Simulation summary

According to HSE06 ΔSCF on r²SCAN+rVV10 geometries, a C atom (bonded to 3 H and C; one of 3 alike) of gaseous (tert-butyl)arsine (AsH2(tBu)) (isolated molecule) (remark: its lab check passed, but lacked some of these elements) has a C 1s BE (vs. E_vac, one-point calibration to experiment) of 290.51 eV and an E_B(C 1s) − E_B(C 1s of C bonded to 4 H in gas-phase CH4) of -0.33 eV.

At the PBEsol on rescaled r²SCAN geometries level, a free-standing 0.66 nm thick (100) film of CoSi in P213 (12 atomic layers, both faces Co/Si-terminated and cut 0.87 Å above the next Co/Si layer, with 5.2 F atoms/nm² adsorbed in an ordered layer on the top face) (remark: functionals differ widely on its moments) shows a max. site magnetic moment of 0.22 μ_B, a lowest signed atom-resolved magnetic moment (positive along the largest moment) of -0.03 μ_B and a net magnetic moment per 13-atom cell (sum of atomic moments) of 0.84 μ_B.